HSE06 predicts that oxygen vacancy near the a-ZrO$_{2}$/a-Al$_{2}$O$_{3}$ interface (3.1 Å from interface 2 in a-Al$_{2}$O$_{3}$, coordinated by 3 Al) (remark: one site in one model; shallow levels aren't counted; the defect moves or rebonds away from this site; a lower structure may be missing) has a stable charge state at the a-ZrO$_{2}$ VBM of 2 e and a most stable charge state when E$_{F}$ lies at the CBM of a-ZrO$_{2}$ of 0.00 e.